Calculated properties

Task: estimate the r2SCAN meta-GGA result for Zn5V4 in No. 139.
Answer: E_form -0.08 eV per atom

Task: estimate the AMSET without the carriers' screening of phonons (r2SCAN's bands fitted to HSE06's, with spin-orbit coupling) result for GaCdCuS3 in No. 9 (temperature: 600, bands: hse06, carriers: holes, doping: 19).
Answer: hole mobility at 600 K (AMSET) 9 cm²/Vs, hole drift mobility along the second-best axis at T = 600 K from AMSET 6 cm²/Vs, relative contribution of polar optical phonons to hole scattering in the pure crystal at 600 K 93 %, hole POP scattering rate at 600 K (undoped crystal) 176.6 per ps, hole mobility at p = 10¹⁹ cm⁻³ and 600 K (AMSET) 7 cm²/Vs and AMSET-predicted p-type electrical conductivity at a carrier density of 10¹⁹ cm⁻³ and T = 600 K 12 S/cm